Calculations on the etch step CF3I(g) → CF3 (on 1 Si) + I (on 1 Si) (CF3I breaking its C-I bond) on clean Si(100)-p(2×2) with asymmetric dimers (1.18 nm² cell) with HSE06-D3(BJ)//r2SCAN+rVV10 (remark: not checked against measurements) yield an adsorption energy before reaction (negative if bound) of -0.71 eV, a reaction energy (from the separated reactants to the product) of -3.43 eV and an energy of the same dissociation (from the separated reactants to its lowest product found, which may be bonded otherwise than in the equation) of -3.63 eV.
Calculations on a defect pair of a carbon interstitial and interstitial fluorine (C_{i}–F_{i}) in 4H-silicon carbide (4H polytype, charge -3) with r2SCAN (remark: such values missed their lab check) yield an initial-state C 1s binding-energy shift from the perfect crystal (one atom 1.2 Å from the defect's centre) of -2.82 eV, an initial-state C 1s binding-energy shift from the perfect crystal (one atom 1.6 Å from the defect's centre) of -2.32 eV, an initial-state C 1s binding-energy shift from the perfect crystal (mean over 2 atoms 2.4 Å from the defect's centre) of -1.54 eV, an initial-state C 1s binding-energy shift from the perfect crystal (one atom 2.9 Å from the defect's centre) of -1.34 eV, an initial-state C 1s binding-energy shift from the perfect crystal (one atom 3.0 Å from the defect's centre, the lower in value of 2 sorts there) of -1.87 eV and an initial-state C 1s binding-energy shift from the perfect crystal (one atom 3.0 Å from the defect's centre, the higher in value of 2 sorts there) of -1.33 eV.